Calculated properties

formula & space group & case & functional & remark & result \\
\hline
Br1 Cl1 In2 & Pmc2₁ & - & r2SCAN+rVV10 & - & bulk modulus B 21 GPa \\
Pnma Ni₂Ge (001) deposited on P6₃mc GaN (112̄0) & - & - & r2SCAN+rVV10 & - & shortest interfacial contact distance 1.92 angstrom; interface dipole potential step ΔV 0.187 eV \\
1L-MoSe₂/1L-W₀.₇₅Mo₀.₂₅S₂ & - & - & HSE06 with r2SCAN's spin-orbit shift & - & calculated energy gap of W0.75Mo0.25S2 2.05 eV; calculated energy gap of MoSe₂ 1.79 eV \\
R32 Ni₃Se₂ (101̄1) deposited on Pm3̄m BaSnO₃ (100) & - & - & r2SCAN+rVV10 & this method failed a lab check: work of separation & interfacial work of separation 0.976 J m⁻² \\
CoNi & Pbcm & (210) surface & r2SCAN & - & work function φ 4.79 eV \\
R3̄m Sb (0001) deposited on Pnma MoO₃ (100) & - & - & r2SCAN+rVV10 & this method failed a lab check: work of separation & interfacial work of separation 0.406 J m⁻² \\
Fm3̄m NbC (100) deposited on P6₃/mmc Os (101̄0) & - & - & r2SCAN+rVV10 & - & interfacial work of separation 3.66 J m⁻²; shortest interfacial contact distance 2.04 angstrom; Φ(NbC) − Φ(Os) -1.55 eV \\
P42/nmc ZrO2(001) on F-43m BN(100), fit 2 & - & - & r2SCAN+rVV10 & - & interfacial work of separation 4.73 J m⁻²; shortest interfacial contact distance 1.57 angstrom; interface dipole potential step ΔV -3.49 eV \\
Pnma SrHfO3(001) on P-4m2 InGaAs2(100) [zincblende (110)], fit 3 & - & - & r2SCAN+rVV10 with HSE06 band edges & - & valence-band offset (SrHfO₃ minus InGaAs₂) -3.74 eV; conduction-band offset (SrHfO₃ minus InGaAs₂) 1.45 eV \\
Pm-3m SrTiO3(100) on Aem2 Bi2TeO5(100) & - & - & r2SCAN+rVV10 & - & interfacial work of separation 1.27 J m⁻²; shortest interfacial contact distance 2.09 angstrom; interface dipole potential step ΔV 0.606 eV \\
Ba3 O4 Sr1 & Pm3̄m & - & r2SCAN & - & net magnetization 0.00 μB per atom \\
Pna2₁ MgSiN₂ (010)/R3̄c Al₂O₃ (011̄2) heterostructure & - & - & r2SCAN+rVV10 with HSE06 band edges & - & valence-band offset (MgSiN₂ minus Al₂O₃) 1.47 eV; conduction-band offset (MgSiN₂ minus Al₂O₃) -1.14 eV \\